| Compound | Symmetry | Case | Functional | Remark | Result |
|---|---|---|---|---|---|
| Th2Cu | I4/mcm | - | r²SCAN | - | electronic DOS in a window of about ±0.2 eV centered on the Fermi energy 1.060 states/eV per atom |
| HfTiC2 | R-3m | (11-20) surface, 8.0 Å film | GGA-PBE | - | electronic DOS in a window of about ±0.2 eV centered on the Fermi energy 0.399 states/eV per atom |
| bcc elemental tantalum | - | - | GGA-PBE | - | electronic DOS in a window of about ±0.2 eV centered on the Fermi energy 1.304 states/eV per atom; average Fermi velocity 6.122 10⁵ m/s |
| Hf2TiN3 | C2/m | (100) surface, 6.6 Å film | GGA-PBEsol | doubtful | electronic DOS in a window of about ±0.2 eV centered on the Fermi energy 0.374 states/eV per atom |
| Fe (elemental iron) | - | film, in (001) orientation,, thickness ≈ 14 Å, Cu substituted for the outermost Fe | r²SCAN | - | electronic DOS in a window of about ±0.2 eV centered on the Fermi energy 0.716 states/eV per atom; spin polarization around the Fermi energy -61.28 %; largest local magnetic moment (spin contribution) 2.738 μB |
| Cu1 Pd3 Sn4 | P-3m1, no. 164 | - | optB88-vdW | - | electronic DOS in a window of about ±0.2 eV centered on the Fermi energy 0.400 states/eV per atom |
| rutile CrO2 | P42/mnm | (100) surface, 4.4 Å film | GGA-PBEsol | - | electronic DOS in a window of about ±0.2 eV centered on the Fermi energy 0.351 states/eV per atom; spin polarization around the Fermi energy 100 % |
| Ta2 V1(001) surface | Fmmm, no. 69 | 19.9 Å slab | DFT-LDA | - | electronic DOS in a window of about ±0.2 eV centered on the Fermi energy 1.354 states/eV per atom |
| MnP-type chromium(III) phosphide(100) surface | - | 7.9 Å slab | GGA-PBE | doubtful | electronic DOS in a window of about ±0.2 eV centered on the Fermi energy 0.992 states/eV per atom |
| Al1 Ru2 Ti1(110) surface | P4/mmm, no. 123 | 8.5 Å slab | r²SCAN | - | electronic DOS in a window of about ±0.2 eV centered on the Fermi energy 0.580 states/eV per atom |
| FeB (iron monoboride) | Pnma, no. 62 | (001) slab, 5.9 Å slab | GGA-PBE | - | electronic DOS in a window of about ±0.2 eV centered on the Fermi energy 0.590 states/eV per atom; spin polarization around the Fermi energy -49.36 %; largest local magnetic moment (spin contribution) 1.920 μB |
| Al2 Co1 Ru1(001) surface | P21, no. 4 | 4.7 Å slab | DFT-LDA | - | electronic DOS in a window of about ±0.2 eV centered on the Fermi energy 1.146 states/eV per atom |
| RuCo | P-3m1 | (10-10) surface, 4.6 Å film | GGA-PBEsol | - | electronic DOS in a window of about ±0.2 eV centered on the Fermi energy 1.409 states/eV per atom; spin polarization around the Fermi energy -33.59 %; largest local magnetic moment (spin contribution) 1.765 μB |
| Cu3Au-type TiZn3(111) surface | - | 6.7 Å slab | GGA-PBEsol | - | electronic DOS in a window of about ±0.2 eV centered on the Fermi energy 0.904 states/eV per atom |
| Ta1 V1(100) surface | Cmmm, no. 65 | 4.8 Å slab | GGA-PBE | - | electronic DOS in a window of about ±0.2 eV centered on the Fermi energy 0.927 states/eV per atom |
| Ge1 Li1 Tl1(10-10) surface | P63mc, no. 186 | 15.6 Å slab | GGA-PBEsol | - | electronic DOS in a window of about ±0.2 eV centered on the Fermi energy 0.207 states/eV per atom |
| 4H-gold(0001) surface | - | 12.0 Å slab | GGA-PBEsol | - | electronic DOS in a window of about ±0.2 eV centered on the Fermi energy 0.319 states/eV per atom |
| Cd1 Li1(311) surface | Fd-3m, no. 227 | 7.8 Å slab | DFT-LDA | - | electronic DOS in a window of about ±0.2 eV centered on the Fermi energy 0.372 states/eV per atom |
| L12 TaCo3(111) surface | Pm-3m, no. 221 | 8.3 Å slab | GGA-PBEsol | - | electronic DOS in a window of about ±0.2 eV centered on the Fermi energy 1.579 states/eV per atom |
| As1 Ga2 In1 Sb2 | I-4m2, no. 119 | - | PBE+D3 | - | electronic DOS in a window of about ±0.2 eV centered on the Fermi energy 0.380 states/eV per atom |
| Ga1 Mg1 Ni2(110) surface | Fm-3m, no. 225 | 8.3 Å slab | r2SCAN+rVV10 | - | electronic DOS in a window of about ±0.2 eV centered on the Fermi energy 0.478 states/eV per atom |
| Fe1 Mo1 P1(010) surface | Pnma, no. 62 | 5.5 Å slab | GGA-PBEsol | doubtful | electronic DOS in a window of about ±0.2 eV centered on the Fermi energy 1.247 states/eV per atom |
| MnZn | Pm-3m | (110) surface, 12.7 Å film | DFT-LDA | not the ground state | electronic DOS in a window of about ±0.2 eV centered on the Fermi energy 0.853 states/eV per atom; spin polarization around the Fermi energy -60.37 %; largest local magnetic moment (spin contribution) 3.110 μB |
| Mo (molybdenum) | Im-3m, no. 229 | (001) slab, 11.0 Å slab | r²SCAN | - | electronic DOS in a window of about ±0.2 eV centered on the Fermi energy 0.899 states/eV per atom |
| Pb2 Ru1 | P42/mnm, no. 136 | - | GGA-PBE | doubtful | electronic DOS in a window of about ±0.2 eV centered on the Fermi energy 0.351 states/eV per atom |
| Cu2 Ge2 Th1 | I4/mmm, no. 139 | - | GGA-PBEsol | - | electronic DOS in a window of about ±0.2 eV centered on the Fermi energy 0.367 states/eV per atom |
| B1 La1 N1 Ni1(001) surface | P4/nmm, no. 129 | 14.9 Å slab | GGA-PBE | - | electronic DOS in a window of about ±0.2 eV centered on the Fermi energy 0.549 states/eV per atom |
| Sc2Al | P63/mmc | (11-20) surface, 9.8 Å film | GGA-PBE | - | electronic DOS in a window of about ±0.2 eV centered on the Fermi energy 1.248 states/eV per atom |
| Cu2 I1 N2 Sc1 | I-4m2, no. 119 | - | GGA-PBE | - | electronic DOS in a window of about ±0.2 eV centered on the Fermi energy 0.323 states/eV per atom |
| B2CTe | R3m | sheet, 3 layers | DFT-LDA | - | electronic DOS in a window of about ±0.2 eV centered on the Fermi energy 0.222 states/eV per atom |
| ZrB2 (zirconium boride) | - | film, in (11-20) orientation,, thickness ≈ 9 Å, Hf substituted for the outermost Zr | PW91 | - | electronic DOS in a window of about ±0.2 eV centered on the Fermi energy 0.466 states/eV per atom |
| Al1 Ga2 Ta1(100) surface | I-4m2, no. 119 | 7.6 Å slab | r²SCAN | - | electronic DOS in a window of about ±0.2 eV centered on the Fermi energy 0.436 states/eV per atom |